indium gallium oxide (amorphous, 1 In per 2 Ga), O atom (neighbours Ga at 1.84 Å (which has 3 O), Ga at 1.93 Å (5 O), In at 2.10 Å (6 O); 4.67 Å from the defect) at an O vacancy holding one H (charge 0; as H on metal; the missing O was bonded to 1 In and 2 Ga; nearest metals Ga at 1.8 Å, In at 2.2 Å, Ga at 2.3 Å, Ga at 3.3 Å and Ga at 3.7 Å)
functional: HSE06 on r²SCAN geometries
remark: not checked against measurements; a learned potential made the glass; this form is never the stable one in HSE06
¹⁷O isotropic hyperfine coupling constant: -45.9 MHz
oxygen-17 principal hyperfine parameter A of smallest magnitude: -31.3 MHz
principal ¹⁷O hyperfine coupling constant of intermediate magnitude: -31.5 MHz
¹⁷O hyperfine principal value (largest in magnitude): -74.8 MHz

amorphous Ga2O3, O atom (neighbours Ga at 1.78 Å (which has 3 O), Ga at 1.92 Å (5 O), Ga at 1.94 Å (5 O); 3.02 Å from the defect) at an O vacancy with one H 2.1 Å away (charge 0; as H on metal; the missing O was bonded to 3 Ga; the metals nearest to the vacant site are Ga at 1.1 Å, Ga at 1.8 Å, Ga at 3.0 Å, Ga at 3.5 Å and Ga at 3.7 Å)
functional: LAK on r²SCAN geometries
remark: not checked against measurements; a learned potential made the glass; this form is never the stable one in HSE06
¹⁷O isotropic hyperfine coupling constant: -49.6 MHz
oxygen-17 principal hyperfine parameter A of smallest magnitude: -35.2 MHz
principal ¹⁷O hyperfine coupling constant of intermediate magnitude: -35.8 MHz
¹⁷O hyperfine principal value (largest in magnitude): -77.9 MHz

a-In–Ga–Zn–O with cation ratio In:Ga:Zn = 1:1:2, O atom (neighbours Ga at 1.86 Å (which has 3 O), Zn at 1.96 Å (4 O), Zn at 2.09 Å (5 O), Zn at 2.10 Å (4 O); 3.26 Å from the defect) at an O vacancy with one H 3.4 Å away (charge 0; as H on metal; the missing O was bonded to 2 Ga and 1 Zn; the metals nearest to the vacant site are Ga at 1.3 Å, Ga at 2.0 Å, Zn at 2.6 Å, Zn at 3.1 Å and Zn at 3.4 Å)
functional: r²SCAN
remark: not checked against measurements; a learned potential made the glass; this form is never the stable one in HSE06
¹⁷O isotropic hyperfine coupling constant: -25.3 MHz
oxygen-17 principal hyperfine parameter A of smallest magnitude: -13.3 MHz
principal ¹⁷O hyperfine coupling constant of intermediate magnitude: -13.5 MHz
¹⁷O hyperfine principal value (largest in magnitude): -49.2 MHz

a-In–Ga–Zn–O with cation ratio In:Ga:Zn = 10:1:1, O atom (neighbours In at 2.08 Å (which has 5 O), In at 2.19 Å (5 O), In at 2.22 Å (4 O), In at 2.43 Å (5 O); 3.19 Å from the defect) at an O vacancy (charge +1; the missing O was bonded to 2 In and 1 Ga; nearest metals In at 1.8 Å, In at 2.2 Å, Ga at 2.8 Å, In at 3.2 Å and In at 3.5 Å)
functional: LAK on r²SCAN geometries
remark: not checked against measurements; a learned potential made the glass; it may ionize in a larger cell; this form is never the stable one in HSE06
¹⁷O isotropic hyperfine coupling constant: -60.9 MHz
oxygen-17 principal hyperfine parameter A of smallest magnitude: -46.4 MHz
principal ¹⁷O hyperfine coupling constant of intermediate magnitude: -46.6 MHz
¹⁷O hyperfine principal value (largest in magnitude): -89.7 MHz

a-InGaZnO4 (low density, 5.24 g/cc), O atom (neighbours Ga at 1.82 Å (which has 4 O), In at 2.10 Å (4 O), In at 2.12 Å (5 O); 3.36 Å from the defect) at an O vacancy with one H 3.8 Å away (charge 0; as H on metal; the missing O was bonded to 1 In and 2 Zn; the metals nearest to the vacant site are Zn at 1.8 Å, In at 1.9 Å, Zn at 2.1 Å, Zn at 2.5 Å and Zn at 3.2 Å)
functional: HSE06 on r²SCAN geometries
remark: not checked against measurements; a learned potential made the glass; this form is never the stable one in HSE06
¹⁷O isotropic hyperfine coupling constant: -58.7 MHz
oxygen-17 principal hyperfine parameter A of smallest magnitude: -47.4 MHz
principal ¹⁷O hyperfine coupling constant of intermediate magnitude: -47.5 MHz
¹⁷O hyperfine principal value (largest in magnitude): -81.1 MHz

a-In–Ga–Zn–O with cation ratio In:Ga:Zn = 1:3:6, O atom (neighbours Ga at 1.82 Å (which has 3 O), Ga at 1.87 Å (4 O), Zn at 2.04 Å (4 O); 1.71 Å from the defect) at an O vacancy holding one H (charge 0; as H on metal; the missing O was bonded to 2 Ga and 1 Zn; nearest metals Ga at 1.7 Å, Zn at 2.0 Å, Ga at 2.3 Å, Zn at 3.2 Å and Ga at 3.3 Å)
functional: LAK on r²SCAN geometries
remark: not checked against measurements; a learned potential made the glass; this form is never the stable one in HSE06
¹⁷O isotropic hyperfine coupling constant: -31.6 MHz
oxygen-17 principal hyperfine parameter A of smallest magnitude: -19.8 MHz
principal ¹⁷O hyperfine coupling constant of intermediate magnitude: -20.1 MHz
¹⁷O hyperfine principal value (largest in magnitude): -54.7 MHz

amorphous Ga-Zn oxide (Ga:Zn = 2:1), O atom (neighbours Ga at 1.77 Å (which has 3 O), Ga at 1.93 Å (5 O), Ga at 2.08 Å (5 O); 2.64 Å from the defect) at an O vacancy (charge +1; the missing O was bonded to 2 Ga and 1 Zn; nearest metals Ga at 1.7 Å, Ga at 1.7 Å, Zn at 2.1 Å, Zn at 3.6 Å and Zn at 3.8 Å)
functional: LAK on r²SCAN geometries
remark: not checked against measurements; a learned potential made the glass; this form is never the stable one in HSE06
¹⁷O isotropic hyperfine coupling constant: -23.0 MHz
oxygen-17 principal hyperfine parameter A of smallest magnitude: -9.5 MHz
principal ¹⁷O hyperfine coupling constant of intermediate magnitude: -10.1 MHz
¹⁷O hyperfine principal value (largest in magnitude): -49.5 MHz

gallium zinc oxide (amorphous, 1 Ga per 1 Zn), O atom (neighbours Ga at 1.85 Å (which has 3 O), Ga at 1.87 Å (4 O), Zn at 1.94 Å (4 O); 2.4 Å from the defect) at an O vacancy with one H 3.2 Å away (charge 0; as H on metal; the missing O was bonded to 2 Ga and 1 Zn; the metals nearest to the vacant site are Ga at 1.6 Å, Zn at 1.7 Å, Zn at 2.6 Å, Ga at 3.1 Å and Ga at 3.2 Å)
functional: r²SCAN
remark: not checked against measurements; a learned potential made the glass; this form is never the stable one in HSE06
¹⁷O isotropic hyperfine coupling constant: -18.4 MHz
oxygen-17 principal hyperfine parameter A of smallest magnitude: -10.2 MHz
principal ¹⁷O hyperfine coupling constant of intermediate magnitude: -10.7 MHz
¹⁷O hyperfine principal value (largest in magnitude): -34.4 MHz

indium gallium oxide (amorphous, 1 In per 1 Ga), O atom (neighbours Ga at 1.96 Å (which has 5 O), Ga at 1.99 Å (4 O), In at 2.31 Å (6 O), In at 2.41 Å (7 O); 2.33 Å from the defect) at an O vacancy with one H 3.1 Å away (charge 0; as H on metal; the missing O was bonded to 1 In and 2 Ga; the metals nearest to the vacant site are Ga at 1.9 Å, Ga at 2.2 Å, In at 2.2 Å, Ga at 2.6 Å and Ga at 3.5 Å)
functional: r²SCAN
remark: not checked against measurements; a learned potential made the glass; it may ionize in a larger cell; this form is never the stable one in HSE06
¹⁷O isotropic hyperfine coupling constant: -38.3 MHz
oxygen-17 principal hyperfine parameter A of smallest magnitude: -29.0 MHz
principal ¹⁷O hyperfine coupling constant of intermediate magnitude: -29.2 MHz
¹⁷O hyperfine principal value (largest in magnitude): -56.8 MHz

a-In–Ga–Zn–O with cation ratio In:Ga:Zn = 5:1:3, O atom (neighbours Ga at 1.79 Å (which has 3 O), In at 2.04 Å (4 O), Zn at 2.09 Å (3 O); 1.66 Å from the defect) at an O vacancy holding one H (charge 0; as H on metal; the missing O was bonded to 1 Ga and 2 Zn; nearest metals Zn at 1.6 Å, Zn at 2.0 Å, Ga at 2.3 Å, In at 3.1 Å and Ga at 3.4 Å)
functional: r²SCAN
remark: not checked against measurements; a learned potential made the glass; it may ionize in a larger cell; this form is never the stable one in HSE06
¹⁷O isotropic hyperfine coupling constant: -63.0 MHz
oxygen-17 principal hyperfine parameter A of smallest magnitude: -49.4 MHz
principal ¹⁷O hyperfine coupling constant of intermediate magnitude: -50.6 MHz
¹⁷O hyperfine principal value (largest in magnitude): -89.1 MHz

a-In–Ga–Zn–O with cation ratio In:Ga:Zn = 1:3:2, O atom (neighbours Ga at 1.83 Å (which has 4 O), Ga at 1.88 Å (3 O), Zn at 2.00 Å (4 O); 3.03 Å from the defect) at an O vacancy holding one H (charge 0; as H on metal; the missing O was bonded to 1 In and 2 Ga; nearest metals Ga at 1.7 Å, In at 2.2 Å, Ga at 2.8 Å, Ga at 2.8 Å and Ga at 3.3 Å)
functional: HSE06 on r²SCAN geometries
remark: not checked against measurements; a learned potential made the glass; this form is never the stable one in HSE06
¹⁷O isotropic hyperfine coupling constant: -71.4 MHz
oxygen-17 principal hyperfine parameter A of smallest magnitude: -59.7 MHz
principal ¹⁷O hyperfine coupling constant of intermediate magnitude: -60.1 MHz
¹⁷O hyperfine principal value (largest in magnitude): -94.3 MHz